With DFT-r2SCAN, we obtain for Ti on Hf's site next to interstitial H in monoclinic HfO2 (P21/c) (net spin 1 μB at charge 0 and 0 μB at charge -1, in a metastable form at charge 0) (remark: one charge is never the lowest (negative U); from an extrapolated curve; such values missed their lab check) an E_rel (q = -1, from the q = 0 geometry) of 2.89 eV.